crystal & system & theory & shortest C-Cl bond length [Å] & longest C-Cl bond length [Å] & C-H bond length [Å] & C-C distance [Å] \\
\hline
gaseous C2HCl3 & name: trichloroethylene & ωB97X-D3(BJ) & 1.708 & 1.718 & 1.081 & 1.326 \\